orthorhombic Ba4TiSnO8 in Cmmm, #65
functional: HSE06
calculated band gap E_g: 4.7 eV

cubic Sc2Ni6B in Fm-3m, #225
functional: r2SCAN
cell volume per atom: 12 Å^3/atom

orthorhombic K2NiF5 in Cmmm, #65
functional: r2SCAN+U
density ρ: 3.17 g cm⁻³

rhombohedral KMg2GaF6 in R3m, #160
functional: r2SCAN
E_form: -3.2 eV per atom

orthorhombic TlIn2GaTe4 in I222, #23
functional: r2SCAN
density ρ: 6.46 g cm⁻³
E_compound − E_competing phases: 57 meV/atom
cohesive energy: 2.77 eV per atom

trigonal TlLuF4 in P3121, #152
functional: HSE06
net magnetic moment μ: 0.0 μB per atom

orthorhombic LiHS in Pmc21, #26
functional: PBE
density ρ: 1.38 g cm⁻³
E_compound − E_competing phases: -23 meV/atom
cohesive energy: 3.09 eV per atom
experiment: LiHS (P42/mmc): density = 1.38 g/cm³

monoclinic RbFeOF2 in Cm, #8
functional: r2SCAN+U
net magnetic moment μ: 0.0 μB per atom